{"formula": "Hf2YLaO7", "sg": "Imma", "case": "+1% (100) biaxial strain", "xc": "PBE0@PBE", "calculated band gap Eg [eV]": 6.21}
{"formula": "Pb2Ge3C5", "sg": "C2", "xc": "HSE06@PBE", "calculated lowest direct bandgap [eV]": 1.719}
{"formula": "Te2MoO9", "sg": "Cmmm", "case": "P = 5 GPa", "xc": "DFT-PBE", "lattice parameter a [Å]": 7.226, "unit-cell edge length b [Å]": 12.70, "c-axis lattice parameter [Å]": 3.789, "mass density [g/cm3]": 4.731, "nearest-neighbor distance averaged over all atoms [Å]": 1.898, "average distance from the Te site to its 6 nearest neighbors [Å]": 1.910}
{"formula": "LiNaSiH6", "sg": "F-43m", "case": "-0.5% uniaxial strain parallel to [111]", "xc": "DFT-PBE", "remark": "without LO-TO splitting", "top zone-centre optical mode [cm-1]": 1901}
{"formula": "CuGeO2", "sg": "P4/nmm", "xc": "vdW-DF-cx", "E_form [eV atom⁻¹]": -0.80}
{"formula": "Li2AgAl3O6", "sg": "C2/m", "case": "-2.4% biaxial strain in the (001) plane, other dimensions held", "xc": "DFT-PBE", "nearest-neighbor distance averaged over all atoms [Å]": 1.972, "minimum first-shell distance around Al [Å]": 1.858, "longest center-to-vertex distance in the Al coordination polyhedron [Å]": 2.027}
{"formula": "MgAl", "sg": "R-3m", "xc": "DFT-PBEsol", "V/N [Å^3/atom]": 19.1}
{"formula": "2H-germanium", "xc": "DFT-PBE", "Hill shear modulus [GPa]": 43.82, "Hill-averaged Young's modulus [GPa]": 105.6, "elastic tensor component C11 [GPa]": 123.2, "elastic tensor component C12 [GPa]": 32.38, "elastic tensor component C13 [GPa]": 20.49, "elastic tensor component C33 [GPa]": 144.4, "expt.": "Ge (Fd-3m): shear modulus = 54.8 GPa; Ge (diamond, Fd-3m): Young's modulus = 137.1 GPa (single crystal, in the (111) plane)"}
{"formula": "Hf2S2SeTe", "sg": "P3m1", "xc": "r²SCAN+rVV10", "remark": "doubtful: it includes the strain energy of another functional's geometry", "E_form [eV atom⁻¹]": -1.54}
{"formula": "GaIr3", "sg": "Pm-3m", "xc": "AM05", "electronic density of states near the Fermi level (within about 0.2 eV) [states/eV per atom]": 1.113, "mean carrier speed at the Fermi energy [10⁵ m/s]": 3.050, "Hill shear modulus [GPa]": 100.0, "Hill-averaged Young's modulus [GPa]": 270.9, "elastic tensor component C11 [GPa]": 380.6, "elastic tensor component C12 [GPa]": 275.2}
{"formula": "α-cristobalite SiO2", "sg": "P43212", "case": "+1% uniaxial strain along [110]", "xc": "PBE+D4", "calculated band gap Eg [eV]": 5.40, "expt.": "unstrained SiO2 (amorphous, fused silica): band gap = 8.7 eV"}
{"formula": "Mo2Pt4NiSi5", "sg": "Pm", "case": "-2% uniaxial strain along [001]", "xc": "DFT-r2SCAN", "V/N [Å^3/atom]": 14.6}
{"formula": "bismuth tetrathiophosphate", "sg": "I-4", "case": "fixed InPS4 cell", "xc": "DFT-PBEsol", "frequency of the lowest Γ-point optical mode (negative values denote imaginary frequencies) [cm-1]": 32.58}
{"formula": "LaAgO2", "sg": "R-3m", "case": "at 10 GPa", "xc": "DFT-PBEsol", "total (electronic + ionic) dielectric constant": 10.4}
{"formula": "Cd2Zn8S8TeSe", "sg": "Pm", "xc": "HSE06@PBE", "calculated band gap Eg [eV]": 1.56}
{"formula": "AlNi6Co", "sg": "P4/mmm", "xc": "revTPSS", "net spin moment [μB/atom]": 0.59}